According to transition-state theory on rev-vdW-DF2//r2SCAN+rVV10, the reaction O-[C3H9Si]* + RuCp2 → O-Ru(C5H5)* + [C3H9Si]C5H5 (RuCp2 = bis(cyclopentadienyl)ruthenium) at a full inhibitor layer of (dimethylamino)trimethylsilane (bound by SiMe3(NMe2) + H* → SiC3H9* + C2H7N; 2.8 per nm²) on amorphous SiO2 with 4.1 OH per nm² (1.45 nm² cell, gas at 10 Pa) (remark: not checked against measurements; a higher saddle may lie on the way; one patch of a glass that a learned potential made; the slab has a lower form; with estimated vibrations) has a log10 of the net rate per site in s⁻¹, ignoring competing reactions (150 °C) of -44.4, a log10 of the net rate per site in s⁻¹, ignoring competing reactions (250 °C) of -36.1 and a log10 of the net rate per site in s⁻¹, ignoring competing reactions (350 °C) of -30.4.

At the r2SCAN ΔSCF on r2SCAN+rVV10 geometries level, a surface Ru atom (bonded to H, 6 Al and 4 Ru; 0.1 Å above the adsorbate-free surface's top heavy atom; one of 2 alike) beside intact adsorbed GaEt3 on bare RuAl(110) (coverage 1.00 per nm²) (remark: its lab check passed, but had no case like this; partly dissociated, with a bond stretched by over 18%; its calibration, in a metal, may not carry over; at best metastable, as a reacted form is lower) shows a core-level Ru 3d5/2 binding energy (from the Fermi level, calibrated to one measured line) of 278.56 eV.

At the HSE06 ΔSCF on r2SCAN+rVV10 geometries level, a Cl atom (in Cl4Ta; bonded to Ta; accepting an H bond from O) of the adsorbed product of the step O-H* + TaCl5 → O-TaCl4* + HCl on hydroxylated monoclinic HfO2(001), with 7.6 bridging OH per nm² (coverage 0.95 per nm²) (remark: not checked against measurements; the product may have lower forms) shows a core-level Cl 2p3/2 binding-energy shift (relative to Cl bonded to Ta in gaseous TaCl5, the mean over its unlike such atoms) of -2.73 eV.

According to HSE06 (partly with r2SCAN force constants) + T-matrix, strontium substituting for gallium in zinc-blende GaAs (space group F-43m) (q = -1, with off-site relaxation of the strontium atom) (remark: not checked against measurements; the defect's scattering is probably a little low; a weak resonance can come from the cell's size; from a small supercell, whose images affect the defect strongly) has a resonant phonon-scattering frequency of 1.1 THz.

At the PBEsol level, ZrO2:Mg (Pca2₁, 3.12% cation-site substitution, 1.56% of O sites vacant for charge balance) ((111) film biaxially strained by -1%, one Zr31MgO63 SQS, P reversal in 32 f.u., lowest path found, path unconstrained) (remark: not checked against measurements) shows a switching barrier of 25.6 meV per formula unit.

According to DD-PBE0 on r2SCAN+rVV10 geometries, Y-doped rutile TiO2 with 2 Y replacing Ti and 1 O vacancy per 8 formula units (film orientation: (001), biaxial strain: 0%, configuration: lowest-energy found, space group: Imm2) (remark: not checked against measurements) has a calculated band gap of 4.26 eV.

At the scalar-relativistic r2SCAN level, an isolated pair of neutral Ru and In atoms (lowest electronic state found, spin-unrestricted) shows a net number of unpaired spins (0.8 Å apart) of 1, a net number of unpaired spins (0.9 Å apart) of 1, a net number of unpaired spins (1 Å apart) of 1, a net number of unpaired spins (1.1 Å apart) of 1, a net number of unpaired spins (1.2 Å apart) of 1 and a net number of unpaired spins (1.3 Å apart) of 1.

At the ωB97M-V/C-PCM//B3LYP-D4 level, the aqueous cleavage of the Ge-Si bond of Ge(OH)2F-SiH3 (a cluster model of SiGe) by HF (3 further explicit waters, etchant at 1 mol/L, associative path) (remark: this method missed its lab check) shows a Gibbs energy of the reactant complex relative to the separated reactants (25 °C) of 21.3 kJ/mol, a Gibbs energy of the first transition state relative to the separated reactants (Ge-F forms and 2 H transfers, 25 °C) of 26.0 kJ/mol, a Gibbs energy of the intermediate relative to the separated reactants (adduct, 25 °C) of 23.1 kJ/mol, a Gibbs energy of the second transition state relative to the separated reactants (Ge-Si breaks and H transfer, 25 °C) of 193.1 kJ/mol and a Gibbs energy of the product complex relative to the separated reactants (25 °C) of 8.3 kJ/mol.

According to r2SCAN, interstitial N in a TaN(001)/a-Al2O3/TaN(001) stack with an excess of 4.8 O per nm² (defect density = 8.0×10¹³ cm⁻², located in the electrode's outer plane at interface 1) (remark: one site in one model; not checked against measurements) has a formation energy at the electrode's Fermi level (against N2 molecules) of 0.99 eV.

According to CCSD(T)//ωB97X-D3(BJ), the gas-phase silylation NbCl5 + SiHCl3 → Nb(SiCl3)Cl4 + HCl (remark: not checked against measurements) has a reaction enthalpy at 298 K of 95.3 kJ/mol.

According to rev-vdW-DF2, the reaction Al(CH3)2Cl* → Al(CH3)Cl* + CH3* on Mo(111) (remark: this method missed its lab check) has an activation barrier from the adsorbed reactant of 0.49 eV and an energy of the transition state relative to the gas-phase reactant of -2.79 eV.

According to PBEsol + Boltzmann transport, anti-NiAs-type RhB (remark: the same calculation in r2SCAN missed its lab check) has a phonon-limited resistivity at 373 K (along a) of 11.5 μΩ cm, a phonon-limited resistivity at 373 K (along c) of 7.31 μΩ cm and a phonon-limited resistivity at 373 K (averaged over directions) of 9.67 μΩ cm.

At the RPBE ΔSCF on r2SCAN+rVV10 geometries level, an S atom (in CH3S; bonded to C, and to 3 W of the surface) of reacted MeSH (split into CH3S (on W) and H (on W)) on adsorbate-free W (110) facet (coverage = 0.88/nm2) (remark: its lab check passed, but had no case like this; other products may be lower) shows a core-level S 2p3/2 binding energy (from the Fermi level, calibrated to one measured line) of 163.07 eV.

According to r2SCAN+rVV10//rev-vdW-DF2, CHNH2* → NH2* + CH* on Al/Sc-terminated Al3Sc(111) (remark: the same calculation in rev-vdW-DF2 missed its lab check) has an activation barrier from the adsorbed reactant of 1.20 eV.

At the r2SCAN level, an O atom (bonded to 2 In and 1 Ga; 2.60 Å from the defect) at interstitial H (charge -1; as H on metal; nearest metals In at 1.9 Å, In at 2.0 Å, Zn at 2.5 Å, Ga at 2.7 Å and Zn at 3.1 Å) in non-crystalline In–Ga–Zn oxide with [In]:[Ga]:[Zn] = 2:2:1 (remark: not checked against measurements; a learned potential made the glass; usually not the lowest form at this charge; includes a lasting rearrangement of the glass; without the cell's charged background, about 0.2 eV higher per unit of positive charge; with the core hole its sign may differ) shows an initial-state O 1s binding-energy shift (relative to its element's mean in the defect-free film) of -0.08 eV and an initial-state O 1s binding-energy shift (relative to the same atom without the defect) of -0.13 eV.

According to rev-vdW-DF2, the reaction Ni(PF3)4(g) + 1/2 Si2H6(g) → NiSi(s) + 4 PF3(g) + 3/2 H2(g), per Ni(PF3)4 consumed (remark: this method missed its lab check, putting depositions too far uphill) has an electronic reaction energy of 0.64 eV, a reaction free energy with each gas at 1 bar (200 °C) of -2.36 eV, a reaction free energy with each gas at 1 bar (300 °C) of -2.91 eV and a reaction free energy with each gas at 1 bar (400 °C) of -3.47 eV.

At the CCSD(T)//PBE0-D3(BJ) level, the gas-phase reaction SnCl3(OSiMe3) → SnCl3 + OSiMe3 (remark: not checked against measurements) shows a bond dissociation enthalpy at 298 K of 392.3 kJ/mol.

At the optB86b-vdW on r2SCAN geometries level, aluminum on a lattice site in Ta (space group Im-3m) (remark: not checked against measurements) shows a solution energy (against bulk Al) of -0.18 eV.

At the ωB97M-V//ωB97X-D3(BJ) level, the gas-phase dissociation PH2(OtBu)⁺ → PH(OtBu) + H⁺ (remark: not checked against measurements) shows a dissociation energy at 0 K of 8.29 eV.

According to HSE06-D3(BJ)//r2SCAN+rVV10, the reaction Cl* + H* → HCl(g) (recombinative desorption) with one atom from each of two neighbouring top atoms that aren't dimerised (SiH-Cl and GeH-H) on otherwise H-covered Si(001) with a (2×1) reconstruction (2.36 nm² surface cell) (remark: r2SCAN+rVV10 missed its lab check on barriers; a lower path may exist) has an activation barrier of 2.06 eV and a reverse barrier (from the adsorbed products) of 1.45 eV.

According to r2SCAN + harmonic transition-state theory, an O vacancy near the interface of amorphous SiO2 on amorphous InGaZnO4 (model 2) (2.3 Å into the amorphous InGaZnO4 from interface 1, total charge +1, reaction: H in the O vacancy → the vacancy + H on a nearby anion) (remark: one path at one site in one model; may include a change elsewhere in the stack; the products have a lower arrangement; the end differs between HSE06 and r2SCAN; only H's modes are counted; no tunnelling; not checked against measurements) has a kinetic isotope effect on the reverse rate, hydrogen over deuterium (at 125 °C) of 5.4 and a kinetic isotope effect on the reverse rate, hydrogen over deuterium (at 400 °C) of 2.8.

At the r2SCAN+rVV10//rev-vdW-DF2 level, Ru(10-15) with adsorbed CH3C(C)C(CH2)CH3 (remark: the same calculation in rev-vdW-DF2 missed its lab check) shows a formation energy (against CH4(g) and H2(g)) of 3.66 eV.

At the optB88-vdW//rev-vdW-DF2 level, surface-bound SiF3N(CH3)2 on IrSi (011) in the b < a < c axis setting, Si-terminated (remark: the same calculation in rev-vdW-DF2 missed its lab check on binding energies) shows a harmonic free energy of adsorption at 10 Pa (200 °C) of 0.41 eV, a harmonic free energy of adsorption at 10 Pa (300 °C) of 0.70 eV and a harmonic free energy of adsorption at 10 Pa (400 °C) of 0.98 eV.

According to rev-vdW-DF2, the reaction AlH2Cl* → AlH2* + Cl* on Cu(111) (remark: this method puts whole depositions too far uphill) has a reaction energy (each species adsorbed separately) of 0.44 eV.